Relaxed structures from a DFT study of these cases:
- a regular C-C bond with added N near the interface of SiO2 on the polar faces of 4H-SiC (model 4)
- a regular C-C bond near the interface of SiO2 on the polar faces of 4H-SiC (model 4)

They can include metastable forms and reference structures, such as a clean host or a free molecule. Learned potentials proposed many of the starting structures, and made any amorphous part.

A periodic cell (C92H8NO62Si118, charge +3), relaxed in HSE06:
281
Lattice="11.0972 0 0 -0.4268 11.089 0 -0.2095 -0.4619 25.8273" pbc="T T T"
C 10.212 9.208 0.563
C 1.639 0.39 0.728
C 9.734 1.122 0.73
C 6.708 1.918 0.703
C 0.758 3.328 0.725
C 8.882 4.122 0.659
C 7.171 9.961 0.672
C 3.766 2.573 0.846
C 5.919 4.713 0.817
C 2.941 5.533 0.794
C -0.045 6.28 0.779
C 8.043 7.029 0.806
C 5.065 7.736 0.842
C 2.18 8.563 0.773
C 4.176 10.664 0.761
Si 8.915 10.454 1.249
Si 6.313 0.15 1.254
Si 0.347 1.606 1.348
Si 8.448 2.373 1.299
Si 10.591 4.568 1.345
Si 1.678 6.791 1.312
Si 9.767 7.519 1.315
Si 0.799 9.744 1.315
Si 3.344 0.839 1.382
Si 2.474 3.816 1.359
Si 7.624 5.303 1.38
Si 4.643 6.003 1.366
Si 6.767 8.24 1.383
Si 5.442 3.056 1.524
Si 3.837 8.971 1.524
C 6.348 0.128 3.202
C 0.36 1.598 3.245
C 8.468 2.35 3.22
C 10.601 4.558 3.247
C 1.661 6.791 3.233
C 9.762 7.523 3.229
C 0.792 9.724 3.226
C 8.908 10.459 3.185
C 3.352 0.846 3.279
C 2.488 3.813 3.267
C 7.622 5.294 3.276
C 4.654 6.017 3.276
C 6.773 8.258 3.275
C 5.475 3.06 3.364
C 3.807 8.986 3.364
Si 9.746 1.102 3.827
Si -0.054 6.291 3.84
Si 10.18 9.239 3.84
Si 7.2 9.987 3.837
Si 1.639 0.361 3.858
Si 6.779 1.833 3.875
Si 3.756 2.573 3.904
Si 0.78 3.324 3.861
Si 8.902 4.062 3.865
Si 5.923 4.799 3.905
Si 2.93 5.542 3.857
Si 8.059 7.025 3.865
Si 5.084 7.742 3.908
Si 2.073 8.499 3.879
Si 4.228 10.727 3.886
C 9.746 1.103 5.743
C -0.059 6.284 5.747
C 10.179 9.242 5.746
C 1.643 0.365 5.763
C 6.777 1.839 5.78
C 3.774 2.578 5.794
C 0.784 3.32 5.761
C 8.904 4.057 5.767
C 5.924 4.801 5.794
C 2.928 5.542 5.76
C 8.053 7.021 5.767
C 5.071 7.755 5.796
C 2.069 8.501 5.774
C 7.196 9.986 5.752
C 4.22 10.725 5.783
Si 8.051 0.61 6.385
Si 5.069 1.352 6.394
Si 2.063 2.094 6.377
Si 10.178 2.822 6.374
Si 7.205 3.564 6.391
Si 4.209 4.309 6.375
Si 1.217 5.048 6.359
Si 9.333 5.785 6.369
Si 6.347 6.526 6.394
Si 3.355 7.265 6.379
Si 0.359 8.009 6.37
Si 8.472 8.752 6.365
Si 5.496 9.489 6.39
Si 2.505 10.227 6.376
Si 10.601 10.966 6.36
C 11.028 -0.116 8.269
C 8.045 0.613 8.303
C 5.072 1.347 8.314
C 2.071 2.102 8.287
C 10.179 2.82 8.296
C 7.207 3.567 8.308
C 4.216 4.304 8.278
C 1.22 5.045 8.263
C 9.328 5.784 8.277
C 6.334 6.529 8.296
C 3.354 7.261 8.286
C 0.359 8.01 8.28
C 8.465 8.755 8.273
C 5.491 9.49 8.312
C 2.505 10.228 8.287
Si 1.641 0.374 8.851
Si 9.745 1.095 8.907
Si 6.779 1.847 8.909
Si 3.789 2.584 8.858
Si 0.783 3.334 8.878
Si 8.919 4.064 8.904
Si 5.92 4.801 8.876
Si 2.928 5.526 8.858
Si -0.059 6.273 8.866
Si 8.043 7.025 8.864
Si 5.054 7.764 8.901
Si 2.075 8.495 8.876
Si 10.17 9.252 8.866
Si 7.2 9.982 8.916
Si 4.206 10.71 8.911
C 1.633 0.383 10.745
C 8.038 7.031 10.745
C 9.731 1.088 10.83
C 3.797 2.574 10.796
C 0.776 3.332 10.806
C 8.928 4.068 10.83
C 5.921 4.802 10.801
C 2.937 5.505 10.764
C -0.049 6.27 10.757
C 5.05 7.769 10.814
C 2.078 8.488 10.772
C 10.17 9.259 10.757
C 7.193 9.991 10.839
C 6.778 1.857 10.859
C 4.201 10.709 10.872
Si 3.319 0.855 11.332
Si 5.499 3.091 11.343
Si 2.491 3.783 11.332
Si 9.763 7.519 11.304
Si 0.79 9.732 11.328
Si 0.339 1.597 11.374
Si 7.644 5.315 11.374
Si 4.626 6.039 11.376
Si 1.661 6.747 11.352
Si 6.771 8.259 11.412
Si 6.348 0.129 11.467
Si 8.5 2.354 11.46
Si 10.625 4.592 11.474
Si 3.749 8.968 11.477
Si 8.902 10.442 11.495
C 9.78 7.511 13.124
C 0.318 1.591 13.238
C 1.727 6.663 13.207
C 0.82 9.75 13.171
N 5.568 3.232 13.346
C 2.548 3.566 13.323
C 7.665 5.333 13.259
C 4.627 6.017 13.256
C 6.779 8.251 13.311
C 6.331 0.169 13.387
C 3.264 0.958 13.365
C 8.527 2.383 13.4
C 10.658 4.619 13.493
C 3.729 8.98 13.462
C 8.907 10.401 13.538
C 3.343 2.361 13.602
Si 1.527 0.331 13.846
Si 8.148 7.064 13.815
Si 6.001 4.994 13.886
Si 2.965 5.457 13.902
Si 0.017 6.483 13.939
Si 5.091 7.729 13.933
Si 1.898 8.411 13.936
Si 10.342 9.08 13.939
Si 9.793 1.071 13.997
Si 0.739 3.246 13.982
Si 8.903 4.152 14.032
Si 4.183 10.738 14.003
Si 6.99 1.737 14.089
C 4.535 2.929 14.131
Si 7.133 9.923 14.073
C 0.382 8.011 15.146
H 4.576 3.175 15.198
O 8.451 7.001 15.421
O 1.436 0.397 15.482
O 5.763 4.946 15.483
O 2.862 5.326 15.508
O 5.369 7.503 15.534
O 10.031 1.19 15.62
O 0.846 2.975 15.597
O 8.608 4.385 15.631
O 4.228 10.709 15.627
O 6.945 1.968 15.658
O 6.717 9.873 15.675
Si 0.439 1.495 16.2
H 0.388 8.058 16.228
Si 8.487 5.78 16.503
Si 5.638 6.235 16.526
Si 5.421 10.219 16.645
Si 2.901 5.472 17.14
Si 6.724 1.871 17.295
O 7.07 6.059 17.293
O 9.822 5.75 17.371
O 4.314 6.249 17.44
O 5.492 2.882 17.512
O 1.451 6.092 17.481
O 6.253 0.375 17.558
O 0.562 1.422 17.764
O 4.844 9.198 17.759
O 3.205 4.098 17.913
O 8.006 2.057 18.242
Si 0.002 6.213 18.245
O -0.323 7.767 18.546
Si 4.479 3.417 18.674
O 10.51 10.369 19.14
Si 0.244 0.854 19.256
Si 4.577 9.591 19.344
O 3.942 -0.291 19.486
O 3.783 2.238 19.455
O 0.068 5.225 19.531
Si -0.01 8.939 19.626
O 5.437 4.286 19.651
O 10.12 1.764 19.809
Si 8.505 1.969 19.821
O 1.59 8.991 19.758
O 5.979 9.961 19.983
O 1.603 0.94 20.117
Si 3.219 0.952 20.214
O 2.241 6.451 20.211
O 4.027 8.325 20.182
O 7.942 3.379 20.412
Si 2.524 7.996 20.629
O 7.935 0.749 20.719
Si 1.085 5.438 20.765
Si 6.457 3.886 20.875
O 8.271 9.288 20.949
O 10.568 8.458 21.073
Si 7.062 10.328 21.092
O 1.806 4.141 21.406
O 5.811 2.59 21.576
O 8.555 6.753 21.729
O 3.657 1.093 21.768
Si 9.151 8.253 21.807
O 6.537 5.144 21.87
O 0.385 6.166 22.022
O 2.14 8.185 22.199
Si 4.588 2.173 22.525
O 6.526 10.056 22.596
Si 7.475 6.111 22.758
O 3.814 3.533 22.922
Si 2.45 4.357 22.901
Si 1.377 7.004 23.027
O 2.594 5.935 23.302
O 6.621 7.378 23.383
O 9.197 8.554 23.408
Si 6.23 8.941 23.741
O 5.213 1.563 23.893
O 8.215 5.181 23.901
O 4.628 9.034 23.971
O 0.939 1.41 24.131
O 7.662 2.554 24.071
O 10.129 3.298 24.109
O 1.515 3.876 24.097
O -0.007 10.038 24.089
O 2.965 -0.334 24.169
O 0.332 7.448 24.178
Si 10.381 8.665 24.518
Si 8.651 3.746 24.587
Si 1.462 -0.001 24.695
Si 0.467 2.842 24.7
Si 6.277 2.286 24.876
Si 3.456 9.628 24.894
O 7.024 9.457 25.061
O 5.745 3.837 25.248
O 2.444 8.337 25.233
H 9.535 0.676 25.458
H 2.763 5.08 25.531
H -0.255 5.806 25.511
H 7.796 6.56 25.543
H 3.628 2.12 25.581
H 4.792 7.285 25.577

A periodic cell (C92H8NO62Si118, charge +2, net moment 1 μB), relaxed in HSE06:
281
Lattice="11.0972 0 0 -0.4268 11.089 0 -0.2095 -0.4619 25.8273" pbc="T T T"
C 10.218 9.211 0.567
C 1.646 0.393 0.732
C 9.741 1.124 0.734
C 6.713 1.919 0.702
C 0.763 3.33 0.729
C 8.887 4.125 0.659
C 7.177 9.962 0.676
C 3.772 2.574 0.85
C 5.925 4.714 0.819
C 2.948 5.534 0.798
C -0.038 6.282 0.782
C 8.05 7.03 0.807
C 5.072 7.737 0.844
C 2.187 8.565 0.777
C 4.182 10.667 0.763
Si 6.32 0.152 1.26
Si 8.453 2.375 1.303
Si 1.685 6.793 1.319
Si 9.774 7.521 1.32
Si 0.807 9.746 1.321
Si 8.921 10.457 1.257
Si 3.351 0.841 1.389
Si 0.353 1.609 1.356
Si 2.481 3.817 1.367
Si 10.596 4.57 1.351
Si 7.629 5.304 1.385
Si 4.649 6.005 1.372
Si 6.774 8.241 1.388
Si 5.448 3.057 1.529
Si 3.845 8.973 1.529
C 6.357 0.129 3.204
C 0.369 1.6 3.249
C 8.475 2.351 3.222
C 10.609 4.558 3.25
C 1.67 6.793 3.236
C 9.771 7.526 3.23
C 0.801 9.728 3.229
C 8.916 10.462 3.188
C 3.36 0.848 3.283
C 2.496 3.813 3.272
C 7.63 5.294 3.278
C 4.663 6.018 3.278
C 6.783 8.259 3.276
C 5.483 3.06 3.367
C 3.816 8.989 3.366
Si 9.755 1.104 3.837
Si -0.046 6.293 3.846
Si 10.189 9.242 3.848
Si 7.209 9.988 3.845
Si 1.648 0.365 3.869
Si 6.786 1.833 3.886
Si 3.765 2.574 3.914
Si 0.789 3.325 3.871
Si 8.91 4.062 3.873
Si 5.931 4.798 3.914
Si 2.939 5.543 3.866
Si 8.068 7.026 3.87
Si 5.093 7.744 3.913
Si 2.082 8.502 3.885
Si 4.237 10.73 3.896
C 9.759 1.104 5.747
C -0.051 6.285 5.747
C 10.19 9.246 5.748
C 1.654 0.37 5.769
C 6.786 1.837 5.786
C 3.784 2.578 5.8
C 0.796 3.32 5.768
C 8.913 4.056 5.769
C 5.932 4.799 5.797
C 2.939 5.543 5.764
C 8.063 7.021 5.766
C 5.083 7.756 5.794
C 2.079 8.506 5.774
C 7.207 9.987 5.752
C 4.232 10.728 5.788
Si 8.064 0.61 6.396
Si 5.078 1.354 6.415
Si 2.078 2.097 6.398
Si 10.188 2.824 6.386
Si 7.214 3.562 6.402
Si 4.219 4.306 6.39
Si 1.225 5.05 6.365
Si 9.341 5.784 6.374
Si 6.357 6.525 6.399
Si 3.366 7.27 6.38
Si 0.369 8.011 6.375
Si 8.483 8.752 6.372
Si 5.508 9.49 6.398
Si 2.516 10.232 6.386
Si 10.615 10.969 6.375
C -0.048 -0.112 8.28
C 8.064 0.611 8.304
C 5.081 1.349 8.332
C 2.09 2.108 8.309
C 10.191 2.822 8.304
C 7.216 3.561 8.309
C 4.224 4.301 8.29
C 1.227 5.049 8.262
C 9.335 5.782 8.274
C 6.345 6.523 8.29
C 3.366 7.271 8.276
C 0.369 8.012 8.277
C 8.48 8.752 8.273
C 5.506 9.49 8.31
C 2.518 10.235 8.288
Si 2.938 5.539 8.845
Si 1.664 0.38 8.886
Si 9.763 1.095 8.923
Si 6.795 1.84 8.932
Si 3.806 2.583 8.917
Si 0.794 3.338 8.891
Si 8.923 4.063 8.916
Si 5.932 4.795 8.894
Si -0.056 6.276 8.865
Si 8.051 7.021 8.87
Si 5.071 7.763 8.899
Si 2.086 8.504 8.872
Si 10.184 9.255 8.874
Si 7.217 9.98 8.922
Si 4.22 10.708 8.932
C 2.94 5.539 10.734
C -0.052 6.276 10.75
C 8.046 7.022 10.744
C 1.673 0.394 10.776
C 9.762 1.091 10.839
C 6.8 1.835 10.842
C 0.789 3.348 10.822
C 8.926 4.066 10.832
C 5.928 4.79 10.789
C 5.067 7.759 10.803
C 2.086 8.502 10.759
C 10.188 9.261 10.759
C 7.216 9.981 10.834
C 3.82 2.589 10.879
C 4.218 10.697 10.863
Si 2.51 3.837 11.294
Si 1.654 6.772 11.325
Si 9.761 7.523 11.306
Si 0.806 9.749 11.336
Si 3.367 0.85 11.444
Si 0.372 1.602 11.4
Si 7.631 5.308 11.395
Si 4.641 6.024 11.361
Si 6.787 8.253 11.411
Si 6.364 0.112 11.473
Si 8.51 2.343 11.476
Si 5.559 3.079 11.458
Si 10.612 4.601 11.475
Si 3.768 8.95 11.463
Si 8.92 10.444 11.499
C 9.751 7.52 13.124
N 5.778 3.129 13.246
C 4.612 5.959 13.235
C 1.664 6.743 13.171
C 0.813 9.768 13.181
C 0.372 1.61 13.268
C 2.368 3.884 13.299
C 7.601 5.325 13.279
C 6.787 8.245 13.305
C 6.348 0.133 13.38
C 3.389 0.724 13.414
C 8.537 2.351 13.402
C 3.748 8.861 13.438
C 10.589 4.652 13.486
C 8.927 10.404 13.532
C 3.133 2.99 13.832
Si 8.12 7.036 13.821
Si 1.575 0.324 13.896
Si 5.91 4.781 13.856
Si 2.922 5.657 13.894
Si -0.022 6.506 13.934
Si 5.126 7.648 13.907
Si 1.881 8.436 13.933
Si 10.327 9.089 13.934
Si 9.787 1.081 13.997
Si 6.831 1.87 13.978
Si 0.632 3.301 14.009
Si 8.842 4.133 14.008
Si 4.252 10.558 13.982
Si 7.148 9.932 14.062
C 3.677 1.878 14.269
C 0.369 8.02 15.149
H 4.181 1.817 15.231
O 8.465 6.974 15.426
O 1.446 0.425 15.528
O 5.655 4.83 15.466
O 2.798 5.457 15.486
O 5.399 7.426 15.508
O 10.029 1.176 15.628
O 6.888 1.969 15.598
O 0.792 3.015 15.615
O 8.608 4.346 15.625
O 4.261 10.546 15.611
O 6.776 9.827 15.679
Si 0.419 1.515 16.208
H 0.357 8.069 16.231
Si 8.478 5.736 16.485
Si 5.617 6.132 16.478
Si 5.474 10.159 16.636
Si 2.885 5.485 17.124
Si 6.715 1.854 17.218
O 7.046 5.967 17.254
O 9.801 5.725 17.381
O 4.312 6.225 17.429
O 6.256 0.353 17.518
O 5.481 2.835 17.534
O 1.437 6.088 17.514
O 0.554 1.45 17.776
O 4.894 9.164 17.78
O 3.185 4.08 17.851
O 7.998 2.033 18.19
Si -0.024 6.203 18.247
O -0.351 7.76 18.549
Si 4.45 3.406 18.642
O 10.496 10.37 19.126
Si 0.228 0.857 19.252
Si 4.577 9.591 19.339
O 3.94 -0.285 19.467
O 3.724 2.257 19.452
O 0.042 5.231 19.548
O 5.385 4.291 19.639
Si -0.025 8.94 19.614
O 1.576 8.989 19.746
O 10.094 1.761 19.799
Si 8.477 1.967 19.768
O 5.961 9.965 20.015
O 1.583 0.92 20.126
Si 3.204 0.951 20.201
O 2.228 6.452 20.223
O 4.012 8.334 20.185
O 7.906 3.381 20.352
Si 2.51 8.002 20.624
O 7.916 0.763 20.702
Si 6.431 3.894 20.837
Si 1.067 5.444 20.771
O 8.269 9.306 20.959
O 10.564 8.469 21.07
Si 7.057 10.345 21.099
O 1.786 4.145 21.412
O 5.801 2.603 21.567
O 8.555 6.764 21.724
O 3.657 1.091 21.755
O 6.538 5.15 21.839
Si 9.149 8.264 21.807
O 0.374 6.173 22.033
O 2.128 8.195 22.197
Si 4.582 2.176 22.513
O 6.537 10.072 22.61
Si 7.47 6.111 22.741
O 3.801 3.531 22.918
Si 2.442 4.362 22.901
Si 1.374 7.012 23.027
O 2.591 5.941 23.298
O 6.62 7.38 23.372
O 9.202 8.559 23.41
Si 6.236 8.945 23.742
O 5.212 1.572 23.884
O 8.207 5.177 23.886
O 4.633 9.038 23.973
O 0.949 1.417 24.134
O 7.663 2.553 24.072
O 10.13 3.298 24.111
O 1.51 3.887 24.103
O -0.005 10.046 24.093
O 2.969 -0.333 24.172
O 0.336 7.457 24.185
Si 10.383 8.672 24.523
Si 8.65 3.748 24.586
Si 1.467 0.004 24.7
Si 0.469 2.846 24.706
Si 6.276 2.287 24.874
Si 3.461 9.631 24.898
O 7.031 9.448 25.065
O 5.748 3.839 25.248
O 2.45 8.339 25.236
H 9.543 0.677 25.462
H 2.769 5.08 25.534
H -0.247 5.807 25.515
H 7.803 6.56 25.543
H 3.632 2.122 25.584
H 4.8 7.286 25.579
